SnSSe (S-Sn-Se from the bottom) on SnS2 at an upper-layer sliding of 5/6 of the long cell diagonal from AbC CbA stacking (upper-case anion and lower-case cation sites, lettered from below, strained to a common lattice, AbC AcB located at 1/3) was studied in r2SCAN+rVV10 (remark: not checked against measurements), where its energy relative to AbC AcB stacking equals 49.22 meV per unit cell, its interlayer spacing between the facing atomic planes equals 3.478 Å and its electrostatic potential step (vacuum above minus below) equals 299.3 mV.
Within CCSD(T)//ωB97X-D3(BJ), gaseous Rh(acac) (name: (acetylacetonato)rhodium) (remark: not checked against measurements; a ground state's spin is unsure) is found to have a vertical ionization energy of 7.06 eV and an adiabatic ionization energy of 6.93 eV.
CuPd(110) surface in Pm-3m, No. 221 (16.9 Å thick slab, relaxed (1×1) surface cell, cleaved between planes 2.11 Å apart, both surfaces terminated by Cu and Pd, Pd atom 2.09 Å below the topmost atom) was studied in r2SCAN meta-GGA, where its outward displacement from the bulk site equals 0.00 Å, its lateral displacement from the bulk site equals 0.00 Å, its Bader charge equals -0.23 e and its shortest Pd-Cu distance equals 2.563 Å.
A C atom (bonded to 3 H and Pt; C-Pt 2.07 Å) of intact adsorbed Pt(MeCp)Me3 on clean GaN(10-10) slab (coverage = 1.01/nm2) was studied in r2SCAN on r2SCAN+rVV10 geometries (remark: partly dissociated, with a bond stretched by over 18%; at best metastable, as a reacted form is lower), where its Bader charge of C (ground state) equals -0.16 e, its Bader charge of C (with the core hole, counting its charge) equals -1.05 e and its adsorbate's gain of Bader electrons with the core hole (which overstates the charge transfer) equals 0.20.
Al(CH3)3* → Al(CH3)2* + CH3* on Rh(211) precovered with 5.6 Cl atoms/nm² (supercell area of 1.07 nm²) was studied in rev-vdW-DF2 (remark: this method missed its lab check on clean surfaces' barriers; the saddle has no imaginary mode on a rigid slab; the layer rearranges into a higher form than its reference, and a lower one may exist), where its energy of the transition state relative to the gas-phase reactant equals -1.73 eV.
An ordered monolayer of the phosphonic acid C2H7O3P (R-PO(OH)2 → RPO3H* + ½ H2, R = ethyl) on pristine Ag(111) (surface density 3.47 molecules per nm², 1 in each cell) was studied in rev-vdW-DF2 (remark: this kind of calculation missed its lab check; such changes were mostly too negative), where its change in work function on coating equals -0.53 eV.
Interstitial Pt in Al4Sb3As in P-43m (an ordered alloy) was studied in r2SCAN+rVV10 with HSE06 band edges (remark: a lower state may be missing), where its zero phonon line (electron capture at charge +1) equals 1.23 eV.
Within HISS, N on As's site next to a vacancy of As in zinc-blende GaAs in F-43m (net spin 0 μB at charge +1 and 1 μB at charge 0) (remark: one charge is never the lowest (negative U); such values missed their lab check) is found to have a vertical emission energy if radiative (electron capture at charge +1) of 0.13 eV, a vertical photoionization energy (electron release from charge 0) of 1.26 eV, a vertical emission energy if radiative (hole capture at charge 0) of 0.46 eV and a vertical photoionization energy (hole release from charge +1) of 1.59 eV.
Within r2SCAN+rVV10 + transition-state theory with a kT/h prefactor, V_O defect in the interface region of a-La2O3 on a-SiO2 (5.9 Å into the amorphous SiO2 from interface 1, total charge 0, reaction: Si-Si + HF → Si-F + H-Si) (remark: one path at one site in one model; an end point may not be fully relaxed; not checked against measurements) is found to have a log10 of the zero-point-corrected forward rate per second (at 125 °C) of 2.7, a log10 of the zero-point-corrected forward rate per second (at 400 °C) of 7.1, a log10 of the zero-point-corrected reverse rate per second (at 125 °C) of -21.1 and a log10 of the zero-point-corrected reverse rate per second (at 400 °C) of -7.0.
Within HSE06 ΔSCF on r2SCAN geometries, the metal atom (of those within 4 Å) whose 1s level changes most at interstitial H (charge +1) in amorphous phase of In-Ga-Zn-O with 2:1:2 cation stoichiometry (remark: not checked against measurements; a learned potential made the glass; some sites aren't minima in HSE06; some sites include a lasting rearrangement of the glass) is found to have a scatter (1σ) of the core-level Zn 2p binding-energy shift (over 14 sites where that is Zn) of 0.37 eV.
P at the O position (PO) in HZO in Cmmm, No. 65 (Wyckoff site 4g with 1 Hf and 2 Zr neighbors at an average distance of 2.10 Å) was studied in DD-RSH-CAM (remark: an unsure finite-size correction; this method missed its lab check), where its transition level above valence band (+7/+5) equals 3.16 eV and its transition level below conduction band (+7/+5) equals 3.36 eV.
Co at the Y position (CoY) in cubic yttrium oxide (lowest formation energy configuration for each q) was studied in DD-r2SCAN (remark: the supercell may bias an open shell's anisotropy; not checked against measurements), where its slope of the formation energy with tensile biaxial strain in the (001) plane (charge -2, Fermi level at the valence band top, minimum over orientations) equals -52 meV/%, its slope of the formation energy with tensile biaxial strain in the (001) plane (charge -2, Fermi level at the valence band top, maximum over orientations) equals -21 meV/%, its slope of the formation energy with tensile strain under uniaxial stress along [110] (charge -2, Fermi level at the valence band top, minimum over orientations) equals -46 meV/% and its slope of the formation energy with tensile strain under uniaxial stress along [110] (charge -2, Fermi level at the valence band top, maximum over orientations) equals 18 meV/%.
An O atom (bonded to 2 Ga and 1 Zn; 2.77 Å from the defect) at an O vacancy holding one H (charge -1; as H on metal; the missing O was bonded to 2 Ga and 1 Zn; nearest metals Ga at 1.5 Å, Ga at 1.6 Å, Zn at 2.0 Å, Ga at 3.5 Å and Zn at 3.5 Å) in amorphous phase of In-Ga-Zn-O with 1:3:2 cation stoichiometry was studied in HSE06 on r2SCAN geometries (remark: such values missed their lab check; a learned potential made the glass; metals trap two of the electrons, and in HSE06 such forms are almost never as stable as charge +1), where its quadrupole coupling C_Q of ¹⁷O equals 4.54 MHz.
Within ωB97M-V/C-PCM//B3LYP-D4, cleavage of the Si–C bond in Si(CH3)(OH)2-CH3, a molecular model of low-k organosilicate glass, by the OH⁻ ion in water (3 extra explicit H2O, [etchant] = 1 M, associative pathway) (remark: this method missed its lab check) is found to have a Gibbs energy of the reactant complex relative to the separated reactants (25 °C) of -3.9 kJ/mol, a Gibbs energy of the first transition state relative to the separated reactants (Si-O forms, 25 °C) of 64.4 kJ/mol, a Gibbs energy of the intermediate relative to the separated reactants (adduct, 25 °C) of 52.1 kJ/mol, a Gibbs energy of the second transition state relative to the separated reactants (Si-C breaks and H transfer, 25 °C) of 124.1 kJ/mol and a Gibbs energy of the product complex relative to the separated reactants (25 °C) of -94.1 kJ/mol.
Within PBEsol on rescaled r2SCAN geometries, the S–vacancy complex in tungsten in Pm-3n, No. 223 (the lowest of the inequivalent W sites, equilibrium vacancy concentration, 1 bar each of H2S and H2, compound formation suppressed) (remark: not checked against measurements) is found to have a log10 of the solubility in S atoms per host atom (100 °C) of -26.6, a log10 of the solubility in S atoms per host atom (400 °C) of -15.6 and a log10 of the solubility in S atoms per host atom (800 °C) of -10.4.
Within HISS, gallium substituting for hafnium near the interface of amorphous HfO2 on amorphous InGa3Zn2O8 (at a depth of 1.9 Å in amorphous HfO2 from interface 1, 6-fold coordinated by O) (remark: one site in one model; a metastable level in HSE06; the same calculation in HSE06 missed its lab check) is found to have a transition level above valence band of amorphous InGa3Zn2O8 (0/-1) of 1.85 eV.
C at the B position (CB) in cubic boron nitride (M_tot = 1 μ_B at q = 0, M_tot = 0 μ_B at q = -1) was studied in DD-r2SCAN (remark: one charge is never the lowest (negative U); such barriers missed their lab check, and real ones can be far lower), where its classical capture barrier from the configuration-coordinate curves (electron capture at charge 0) equals 0.01 eV.
Within rev-vdW-DF2 on r2SCAN+rVV10 geometries, the reaction Ge-O + HBr → Ge-Br + H-O of one molecule with one Ge-O bond in amorphous GeO2 (at one 1.74 Å bond picked for a low transition state, with the attacked Ge bonded to 4 O, and the leaving O to 2 Ge at an angle of 131° to the bond) (remark: barely checked against measurements; a learned potential made the glass; probably about 0.2 eV too low, to judge by coupled cluster on molecules; the attacked bond doesn't fully break; a higher saddle may lie on the way) is found to have a transition-state energy (relative to the free gas and the empty glass) of -0.03 eV and an activation barrier (from the molecule's lowest state beside the bond) of 0.15 eV.
Within r2SCAN meta-GGA, a Ta atom (bonded to 1 C at 1.95 Å and 4 N at 2.05 to 2.70 Å; bonded to the added C; 0.3 Å outside the electrode's outer plane) at C on O's site (2.2 Å into the monoclinic HfO2(001) from the electrode's outer plane) in a stack of m-phase HfO2(001) contacted on both sides by TaN(001) (remark: one small model of the interface; the stack has a lower, rebuilt form) is found to have a Bader charge of Ta (ground state) of 1.90 e.
Within rev-vdW-DF2, an ordered monolayer of the alcohol C10H5F17O (R-OH → RO* + ½ H2, R = 1H,1H,2H,2H-perfluorodecyl) on unmodified TiN (100) surface (surface density 3.74 molecules per nm², 2 in each cell) (remark: this kind of calculation missed its lab check; such tilts were far too large) is found to have a mean tilt of the tails from the surface normal of 26.5 degrees.
An F atom (in F5W; bonded to W; accepting an H bond from N) of reacted WF6 (split into F5H2NW (with NH2 from the slab, on N) and F (on Al)) on (10-10)-oriented AlN whose outermost Al atoms each carry one NH2 and whose outermost N atoms each carry one H (coverage = 1.08/nm2) was studied in r2SCAN+rVV10 (remark: other products may be lower), where its bond length F-W equals 1.88 Å, its hydrogen-bond length from H to its acceptor (accepted from N) equals 2.06 Å and its height above the adsorbate-free surface's top heavy atom equals 0.6 Å.
Within HSE06 on r2SCAN geometries, an O atom (bonded to 3 Ga; 3.76 Å from the defect) at interstitial H (charge -1; as a hydroxyl; nearest metals In at 2.5 Å, In at 2.5 Å, Ga at 2.5 Å, Ga at 2.6 Å and In at 2.6 Å) in amorphous In-Ga oxide (In:Ga = 1:2) (remark: such values missed their lab check; a learned potential made the glass; metals trap two of the electrons, and in HSE06 such forms are almost never as stable as charge +1) is found to have a quadrupole coupling C_Q of ¹⁷O of 4.34 MHz.
gaseous SiF3(OSiMe3) (name: trifluoro(trimethylsiloxy)silane) was studied in binary-encounter-Bethe (BEB) theory on G0W0 levels//ωB97X-D3(BJ) (remark: not checked against measurements), where its total electron-impact ionization cross section at 12 eV equals 0.134 Å², its total electron-impact ionization cross section at 15 eV equals 1.02 Å², its total electron-impact ionization cross section at 20 eV equals 4.65 Å², its total electron-impact ionization cross section at 30 eV equals 10.9 Å², its total electron-impact ionization cross section at 50 eV equals 16.7 Å² and its total electron-impact ionization cross section at 70 eV equals 18.5 Å².
Within ωB97M-V with measured sublimation enthalpies, the reaction 2 MoCp2Cl2(g) + 10 N2H4(g) → Mo(s) + MoCl4(g) + 20 HCN(g) + 20 H2(g) (remark: this method missed its lab check) is found to have a reaction enthalpy at 298 K of 16.19 eV.